[hybrid DFT (HSE06)] Zn2RuY2 (I4/mmm, no. 139) (remark: doubtful): density of states within about 0.2 eV of the Fermi level = 0.319 states/eV per atom
[SOGGA] CoMnS2 (P-4m2, no. 115): density of states within about 0.2 eV of the Fermi level = 0.686 states/eV per atom, mean Fermi velocity = 2.192 10⁵ m/s